DFT results

triclinic Te3SeO8(001)/cubic RbAu(110) interface / r2SCAN+rVV10 with HSE06 band edges / valence band offset of Te3SeO8 with respect to RbAu: -3.46 eV / conduction band offset of Te3SeO8 with respect to RbAu: 0.277 eV
Fm-3m CaS(100) on I4/mcm SrS2(001), fit 2 / r2SCAN+rVV10 with HSE06 band edges / valence band offset of CaS with respect to SrS2: 0.201 eV / conduction band offset of CaS with respect to SrS2: 1.22 eV
I41/a SrZnF4(001) on I-4 Cu2ZnSnS4(100) / r2SCAN+rVV10 with HSE06 band edges / valence band offset of SrZnF4 with respect to Cu2ZnSnS4: -4.22 eV / conduction band offset of SrZnF4 with respect to Cu2ZnSnS4: 2.11 eV
monoclinic HfZrO4(10-2) [ferroelectric hafnia (210)]/hexagonal GaN(11-20) interface / r2SCAN+rVV10 with HSE06 band edges / valence band offset of HfZrO4 with respect to GaN: -1.45 eV / conduction band offset of HfZrO4 with respect to GaN: 1.07 eV
P21/m ZrSe3(001) on P63mc ZnO(11-20) / r2SCAN+rVV10 with HSE06 band edges / valence band offset of ZrSe3 with respect to ZnO: 0.721 eV / conduction band offset of ZrSe3 with respect to ZnO: -0.854 eV
orthorhombic ThS2(100)/cubic MgO(100) interface, coincidence cell 2 / r2SCAN+rVV10 with HSE06 band edges / valence band offset of ThS2 with respect to MgO: -0.353 eV / conduction band offset of ThS2 with respect to MgO: -5.40 eV
orthorhombic SrCO3(101)/rhombohedral Ga2O3(01-12) interface, coincidence cell 2 / r2SCAN+rVV10 with HSE06 band edges / valence band offset of SrCO3 with respect to Ga2O3: -0.272 eV / conduction band offset of SrCO3 with respect to Ga2O3: 1.50 eV
Pmc21 AlInN2(100) [wurtzite (11-20)] on P-4m2 InGaAs2(112) [zincblende (110)] / r2SCAN+rVV10 with HSE06 band edges / valence band offset of AlInN2 with respect to InGaAs2: -1.35 eV / conduction band offset of AlInN2 with respect to InGaAs2: 0.606 eV
trigonal La2O3(0001)/hexagonal BN(0001) interface / r2SCAN+rVV10 with HSE06 band edges / valence band offset of La2O3 with respect to BN: 0.313 eV / conduction band offset of La2O3 with respect to BN: 0.0698 eV
I-42m Cu2HgGeS4(001) on P-4m2 Ga2AsP(100) [zincblende (110)], fit 2 / r2SCAN+rVV10 with HSE06 band edges / valence band offset of Cu2HgGeS4 with respect to Ga2AsP: -0.164 eV / conduction band offset of Cu2HgGeS4 with respect to Ga2AsP: -0.840 eV
tetragonal LaOF(101)/rhombohedral Al2O3(0001) interface / r2SCAN+rVV10 with HSE06 band edges / valence band offset of LaOF with respect to Al2O3: 0.211 eV / conduction band offset of LaOF with respect to Al2O3: -1.59 eV
tetragonal ZnGeP2(100)/monoclinic BiO2(100) interface / r2SCAN+rVV10 with HSE06 band edges / valence band offset of ZnGeP2 with respect to BiO2: 1.17 eV / conduction band offset of ZnGeP2 with respect to BiO2: 0.732 eV
P63/mmc InGaO3(11-20) on F-43m GaAs(110) / r2SCAN+rVV10 with HSE06 band edges / valence band offset of InGaO3 with respect to GaAs: -2.95 eV / conduction band offset of InGaO3 with respect to GaAs: -0.958 eV
Fd-3m La2Hf2O7(110) on P-4m2 CdZnTe2(100) [zincblende (110)] / r2SCAN+rVV10 with HSE06 band edges / valence band offset of La2Hf2O7 with respect to CdZnTe2: -2.52 eV / conduction band offset of La2Hf2O7 with respect to CdZnTe2: 1.85 eV
cubic LiZnP(110)/orthorhombic Sr2In2O5(100) interface / r2SCAN+rVV10 with HSE06 band edges / valence band offset of LiZnP with respect to Sr2In2O5: 0.762 eV / conduction band offset of LiZnP with respect to Sr2In2O5: 0.316 eV
cubic PbS(100)/tetragonal NbBO4(110) interface / r2SCAN+rVV10 with HSE06 band edges / valence band offset of PbS with respect to NbBO4: 4.05 eV / conduction band offset of PbS with respect to NbBO4: 0.194 eV
orthorhombic BaGeO3(001)/cubic Si(110) interface / r2SCAN+rVV10 with HSE06 band edges / valence band offset of BaGeO3 with respect to Si: -4.31 eV / conduction band offset of BaGeO3 with respect to Si: 0.0836 eV
P3221 SiO2(10-10) on R-3m MgB9N(0001) / r2SCAN+rVV10 with HSE06 band edges / valence band offset of SiO2 with respect to MgB9N: -3.68 eV / conduction band offset of SiO2 with respect to MgB9N: 1.83 eV
cubic SnTe(100)/trigonal CaMg2N2(0001) interface / r2SCAN+rVV10 with HSE06 band edges / valence band offset of SnTe with respect to CaMg2N2: 1.23 eV / conduction band offset of SnTe with respect to CaMg2N2: -1.83 eV
P21/m Bi2In4S9(100) on Pnnm In4Se3(100) / r2SCAN+rVV10 with HSE06 band edges / valence band offset of Bi2In4S9 with respect to In4Se3: -2.18 eV / conduction band offset of Bi2In4S9 with respect to In4Se3: -0.496 eV
cubic KMgH3(110)/tetragonal CuGaSe2(101) interface, coincidence cell 2 / r2SCAN+rVV10 with HSE06 band edges / valence band offset of KMgH3 with respect to CuGaSe2: -1.75 eV / conduction band offset of KMgH3 with respect to CuGaSe2: 0.504 eV
rhombohedral Ba3V2O8(01-15)/tetragonal CuInSe2(103) interface / r2SCAN+rVV10 with HSE06 band edges / valence band offset of Ba3V2O8 with respect to CuInSe2: -3.50 eV / conduction band offset of Ba3V2O8 with respect to CuInSe2: 1.10 eV
Fm-3m BaF2(110) on F-43m CdS(110) / r2SCAN+rVV10 with HSE06 band edges / valence band offset of BaF2 with respect to CdS: -3.54 eV / conduction band offset of BaF2 with respect to CdS: 3.18 eV
tetragonal Sr4As2O(001)/cubic CdO(100) interface / r2SCAN+rVV10 with HSE06 band edges / valence band offset of Sr4As2O with respect to CdO: 1.66 eV / conduction band offset of Sr4As2O with respect to CdO: 2.53 eV
monoclinic NdS2(100)/orthorhombic Sb2Se3(100) interface / r2SCAN+rVV10 with HSE06 band edges (remark: 4f levels left out) / valence band offset of NdS2 with respect to Sb2Se3: -0.183 eV / conduction band offset of NdS2 with respect to Sb2Se3: -0.508 eV
orthorhombic CaZrO3(100)/cubic La2Zr2O7(110) interface / r2SCAN+rVV10 with HSE06 band edges / valence band offset of CaZrO3 with respect to La2Zr2O7: -0.640 eV / conduction band offset of CaZrO3 with respect to La2Zr2O7: -0.554 eV
tetragonal SnO2(100)/orthorhombic PtO2(110) interface / r2SCAN+rVV10 with HSE06 band edges / valence band offset of SnO2 with respect to PtO2: -0.798 eV / conduction band offset of SnO2 with respect to PtO2: -0.0581 eV
orthorhombic BaTiO3(100)/cubic BaSnO3(100) interface / r2SCAN+rVV10 with HSE06 band edges / valence band offset of BaTiO3 with respect to BaSnO3: 0.272 eV / conduction band offset of BaTiO3 with respect to BaSnO3: 1.20 eV
trigonal BaZnO2(01-12)/tetragonal BaTiO3(110) interface / r2SCAN+rVV10 with HSE06 band edges / valence band offset of BaZnO2 with respect to BaTiO3: 0.197 eV / conduction band offset of BaZnO2 with respect to BaTiO3: 0.892 eV
monoclinic AlNbO4(001)/hexagonal WSe2(0001) interface / r2SCAN+rVV10 with HSE06 band edges / valence band offset of AlNbO4 with respect to WSe2: -3.00 eV / conduction band offset of AlNbO4 with respect to WSe2: 0.705 eV
rhombohedral CrBr3(0001)/orthorhombic SrH2(001) interface / r2SCAN+rVV10 with HSE06 band edges / valence band offset of CrBr3 with respect to SrH2: -1.87 eV / conduction band offset of CrBr3 with respect to SrH2: -3.08 eV
C2/m HgCdO2(11-1) on F-43m BP(110) / r2SCAN+rVV10 with HSE06 band edges / valence band offset of HgCdO2 with respect to BP: -1.20 eV / conduction band offset of HgCdO2 with respect to BP: -1.30 eV